PBE predicts that MgZr2Zn6 [P6/mmm] has a magnetic moment of 0.0 μB per atom.

r2SCAN gives TiFe2Ge2 [I4/mmm] a magnetic moment of 1.1 μB per atom.

r2SCAN gives BaRuOsO6 [P2/m] a magnetic moment of 0.0 μB per atom.

r2SCAN+U gives Be4Cr3O13 [P-43m] a magnetic moment of 0.0 μB per atom.

r2SCAN predicts that Cs3Na2Br5 [Pmmm] has a magnetic moment of 0.0 μB per atom.

r2SCAN gives BaAuBi [P63/mmc] a magnetic moment of 0.0 μB per atom.

PBEsol predicts that CsW4O12 [F-43m] (remark: the magnetic order is undecided) has a magnetic moment of 0.0 μB per atom.

r2SCAN predicts that Ba2GaTaO6 [R-3m] has a magnetic moment of 0.0 μB per atom.